First-principles data

Formula; Space group; Functional; Remark; Magnetic moment [μ_B/atom]
triclinic Cu12AsSe5; P1; GGA-PBEsol; -; 0.0
trigonal Cs3Ce(PO4)2; P-3m1; r²SCAN+U; the magnetic order is undecided; 0.1
rhombohedral Sc5Zr2Ta3Os10; R3m; r²SCAN; -; 0.0
HfTiN2; R-3m; r²SCAN; -; 0.0
trigonal CsY3Sc2Zr3N9; P3m1; r²SCAN+rVV10; -; 0.0
W2Co3Ru3; Pm; r²SCAN; -; 0.0
trigonal Mg2BeAsCl3; P-3m1; r²SCAN; -; 0.0
monoclinic NbCl4; C2/m; r²SCAN+rVV10; -; 0.0
tetragonal Ca2Y2As2SeS; I4/mmm; r²SCAN+rVV10; -; 0.0
MoTe; P63/m; LDA; -; 0.0
rhombohedral Ta20N19; R-3m; r²SCAN; -; 0.0
rhombohedral ScTi3C3N; R3m; r²SCAN; -; 0.0
hexagonal OsI3; P6_3/mcm; r²SCAN+D3; -; 0.0
hexagonal BaAg2Au3; P6/mmm; LDA; -; 0.0
KCuNpS3; Cmcm; r²SCAN; the magnetic order is undecided; 0.5
hexagonal MoFeP; P-62m; r²SCAN; -; 0.0
Li4Ca3AlPN6; P2/m; r²SCAN; -; 0.0
orthorhombic Pb2ZrO6; Pbcn; r²SCAN; -; 0.0
orthorhombic Mn5Co2N; Cmmm; r²SCAN; -; 0.0
tetragonal La4Sb3N; I-42d; r²SCAN+rVV10; -; 0.0
monoclinic BiTa7V7TcO40; Cm; r²SCANh; -; 0.0
orthorhombic BaGaAlSe4; I222; HSEsol; -; 0.0
GeS2; I41/acd; HSE; -; 0.0
tetragonal Fe7Ni16B6; I4/mmm; r²SCAN; -; 0.9